Crystal & Space group & Case & expt. & Method & Remark & Result \\
\hline
orthorhombic perovskite BaO$_{3}$Ti & - & - & BaO3Ti (P4mm): band gap = 3.3 eV (n-type) & r²SCAN & - & calculated E$_{g}$ 2.66 eV \\
BaSr2Zr3O9 & P4/mmm & - & - & r²SCAN & - & V/N 14.5 Å³ per atom \\
Hf$_{3}$O$_{8}$Zr & P$\bar{4}$2m & - & - & HSE06@PBE & - & calculated minimum direct energy gap 6.502 eV \\
Ag$_{2}$BiLi$_{4}$Sb & P4/nmm & - & - & GGA-PBEsol & - & V/N 17.7 Å³ per atom \\
In4SbAs3 & P-43m & +3% biaxial strain in the (001) plane & - & GGA-PBEsol & without LO-TO splitting & highest optical phonon frequency at Γ 197 cm^-1 \\
GeO$_{4}$Sn & P$\bar{3}$m1 & +2% biaxial strain in the (0001) plane & - & rVV10 & doubtful & unit-cell parameter c 8.842 Å \\
MgNSbSi & P3m1 & - & - & revPBE & - & enthalpy of formation -0.32 eV/atom \\
InN$_{4}$Sc$_{2}$Y & I4/mmm & - & - & GGA-PBE & - & electron effective mass m* 0.32 m_0 \\
AuInPdSn & P3m1 & - & - & GGA-PBEsol & - & min. optical phonon freq. at Γ (imag. as negative) 83.62 cm^-1 \\
S$_{6}$SnY$_{2}$Zn & P$\bar{6}$m2 & - & - & PET-OMat-S (machine-learned potential) & - & enthalpy of formation -1.12 eV/atom \\
Cu$_{2}$Ni & I4/mmm & - & - & GGA-PBEsol & - & V/N 10.9 Å³ per atom \\
CaMnCO4 & Ccc2 & - & - & PBE+U & - & maximum site-projected spin moment 4.490 Bohr magnetons \\
cinnabar HgTe & - & - & HgTe (cubic, F-43m): density = 8.09 g/cm³ & GGA-PBEsol & - & lattice parameter along the a axis 4.511 Å; unit-cell parameter c 10.16 Å; ρ 9.134 g/cm³; mean nearest-neighbour distance 2.737 Å; minimum distance from Te to its nearest neighbors 2.737 Å; longest center-to-vertex distance in the Te coordination polyhedron 2.737 Å \\
ReTe2 & P63/mmc & - & - & rVV10 & - & V/N 27.3 Å³ per atom \\
orthorhombic Se$_{2}$Si & - & - & - & r²SCAN+D3(BJ) & - & min. optical phonon freq. at Γ (imag. as negative) 51.69 cm^-1 \\
C$_{3}$HfTaV & P$\bar{3}$m1 & P-3m1 order with 33% unlike pairs & - & GGA-PBEsol & - & density of electronic states g(E) within roughly 0.4 eV on either side of the Fermi level 0.343 states/eV per atom \\
Zn2SnGeN4 & Pc & +1.5% uniaxial strain along [001], other dimensions held & - & DFT-LDA & doubtful: the differences between the cells may be largely numerical noise or rounding & electron effective mass m* 0.10 m_0 \\
Mg$_{2}$O$_{3}$Zn & P$\bar{3}$m1 & - & - & PBE0@PBE & - & calculated minimum direct energy gap 5.612 eV \\
AgAsO$_{3}$ & C2/c & - & - & GGA-PBE & - & minimum distance from O to its nearest neighbors 1.668 Å; longest center-to-vertex distance in the O coordination polyhedron 1.805 Å \\
NbAsO5 & P4/nmm & +1% uniaxial strain along [110] & - & MACE-MPA-0+D3(BJ) (machine-learned potential) & - & V/N 13.5 Å³ per atom \\
rock-salt SSn & Fm$\bar{3}$m & - & SSn (gamma): bulk modulus = 86 GPa & GGA-PBE & - & bulk elastic modulus 55 GPa \\
CO$_{6}$Si$_{2}$ & C2 & -2% uniaxial strain along [010] & - & GGA-PBE & - & hole effective mass m$_{h}$* harmonically averaged over directions 2.946 m_0; total energy per atom referenced to zero strain 1.902 meV/atom; axial stress under uniaxial loading (tensile positive) -2.476 GPa \\
Al$_{2}$CuPt & P$\bar{3}$m1 & - & - & GGA-PBEsol & - & enthalpy of formation -0.46 eV/atom \\
AsSbSe$_{2}$Te & - & two-dimensional crystal & - & HSE & - & calculated E$_{g}$ 1.13 eV \\